Calculated properties

Formula, Symmetry, Case, Method, Result
C2H11P2O2N, Cm, -, r2SCAN+D4, ΔHf -0.4 eV atom⁻¹
cubic Ag3SbS4, P-43m, -, r2SCAN, net spin moment 0.0 μB/atom
orthorhombic Li2MnSe2, Pmma, "double counting: following, kelvin: 600", "PBEsol+DMFT at 600 K, paramagnetic", charge gap of the paramagnetic DMFT solution 3.0 eV; largest long-lived local moment of the paramagnet along a single axis from dynamical mean-field theory 4.8 Bohr magnetons; largest unscreened (instantaneous) local moment along one axis within DMFT 4.78 Bohr magnetons
rhombohedral Th2SiTe2, R-3m, -, HSE06, calculated VBM–CBM gap 0.1 eV